{"compound": "GaIn3Cu4O8", "space_group": "P2/m", "system": "+3% strain applied along the [100] axis", "method": "LDA", "remark": "doubtful: the gap is so narrow that the bands may be inverted", "electron effective mass m* [m₀]": 0.47}
{"compound": "ZrAu4S4", "space_group": "I-42m", "method": "PBE", "formation energy per atom [eV per atom]": -0.31}
{"compound": "In2Sc2YN5", "space_group": "I4mm", "method": "LDA", "average volume per atom [Å3/atom]": 12.2}
{"compound": "Cu2S", "space_group": "Pn-3m", "lab value": "Cu2S (chalcocite, P21/c): band gap 1.2 eV (direct)", "method": "PBE", "calculated bandgap energy [eV]": 1.42}
{"compound": "NiPt3Ge2Si2", "space_group": "Pm", "system": "-0.8% equibiaxial strain in (010)", "method": "PBE", "average volume per atom [Å3/atom]": 15.3}
{"compound": "CoFeCr2O6", "space_group": "R3", "system": "-0.5% equibiaxial strain in (11-20)", "method": "PBEsol", "c lattice constant [angstrom]": 13.39, "crystal density [g cm⁻³]": 5.637, "mean nearest-neighbor separation [angstrom]": 1.913, "shortest bond length from Co to its first coordination sphere [angstrom]": 1.934, "longest Co bond length in the first coordination shell [angstrom]": 1.985, "perpendicular strain ε⊥ along the (11-20) normal [%]": 0.472}
{"compound": "fluorite-type CoSi2", "system": "-1.6% equibiaxial strain in (110)", "method": "GFN1-xTB (tight binding)", "lowest zone-center optical phonon frequency (negative if imaginary) [cm-1]": 304.2}
{"compound": "CuMg3S4", "space_group": "P-6m2", "method": "SevenNet-l3i5 (machine-learned potential)", "average volume per atom [Å3/atom]": 20.3}
{"compound": "WCrNaS4", "space_group": "P2/m", "method": "PBE", "total magnetic moment per atom [Bohr magnetons per atom]": 0.24}
{"compound": "ZrTi3O8", "space_group": "P2/m", "method": "LDA", "average volume per atom [Å3/atom]": 10.7}
{"compound": "Mo3TaS8", "space_group": "P-6m2", "method": "GFN1-xTB (tight binding)", "remark": "doubtful: it relaxed to a cell whose proportions differ from the given one's by over 8%", "density of states N(E) averaged over approximately EF ± 0.4 eV [states/eV per atom]": 0.218, "Voigt–Reuss–Hill shear modulus [GPa]": 23.66, "Young's modulus E in the Hill approximation [GPa]": 62.14, "elastic stiffness constant C11 [GPa]": 149.5, "elastic stiffness constant C12 [GPa]": 46.33, "elastic stiffness constant C13 [GPa]": 12.65}
{"compound": "Al4TeSeP2", "space_group": "Fmm2", "system": "at p = 3 GPa", "method": "LDA", "average volume per atom [Å3/atom]": 19.3}
{"compound": "GeSiN2O", "space_group": "Cc", "system": "+2% uniaxial strain along [010], other dimensions held", "method": "PBEsol", "calculated bandgap energy [eV]": 3.69}
{"compound": "LaNiSi", "space_group": "I41md", "method": "SevenNet-0 (machine-learned potential)", "average volume per atom [Å3/atom]": 20.4}
{"compound": "In6TeSe2S3", "space_group": "Cm", "system": "-3.6% strain applied along the [100] axis", "method": "PET-MAD-S 1.6+D3(BJ) (machine-learned potential)", "average volume per atom [Å3/atom]": 28.4}
{"compound": "GaInSeTe", "space_group": "R3m", "method": "r2SCAN+D3(BJ)", "a-axis lattice constant [angstrom]": 4.034, "c lattice constant [angstrom]": 25.34, "crystal density [g cm⁻³]": 5.455, "mean nearest-neighbor separation [angstrom]": 2.624}
{"compound": "Pd6TlBBi", "space_group": "P-6", "method": "SevenNet-l3i5 (machine-learned potential)", "formation energy per atom [eV per atom]": -0.17}
{"compound": "cubic BaTiO3", "space_group": "Pm-3m", "system": "-3.6% uniaxial strain along [111]", "method": "PET-OMAD-S (machine-learned potential)", "E_strained − E_unstrained [meV per atom]": 16.02, "tension-positive uniaxial stress [GPa]": -11.48}
{"compound": "Cu2AlGaO4", "space_group": "P-3m1", "method": "PBE0", "calculated lowest direct bandgap [eV]": 4.598}
{"compound": "CaSrZr2O6", "space_group": "P4/mmm", "method": "PBEsol", "electron effective mass m* [m₀]": 0.49}
{"compound": "CrFeO3", "space_group": "R3c", "system": "+1% biaxial strain in the (0001) plane", "method": "SevenNet-0 (machine-learned potential)", "average volume per atom [Å3/atom]": 10.5}
{"compound": "Al7P4As3", "space_group": "Cm", "method": "GFN1-xTB (tight binding)", "remark": "without LO-TO splitting", "highest-frequency Γ mode without LO–TO splitting [cm-1]": 411}
{"compound": "SnPb4S3Te2", "space_group": "I4mm", "method": "LDA", "a-axis lattice constant [angstrom]": 4.301, "c lattice constant [angstrom]": 30.19, "crystal density [g cm⁻³]": 7.725, "mean nearest-neighbor separation [angstrom]": 2.885, "shortest bond length from Pb to its first coordination sphere [angstrom]": 2.824, "longest Pb bond length in the first coordination shell [angstrom]": 3.385}
{"compound": "ErS", "space_group": "Fm-3m", "method": "PBE", "remark": "not the ground state", "formation energy per atom [eV per atom]": -2.13}